First-principles data

Formula  Symmetry  Case  Functional  ΔE_sub [eV]
Al2CoRu  P4mm  Fe-for-Co substitution (Fe_Co) (site 3 of 3), 1-in-12 replacement  MACE-MPA-0 (machine-learned potential)  0.58
BaFeNiP2  Imm2  K-for-Ba substitution (K_Ba), 1-in-6 replacement  PBEsol  1.43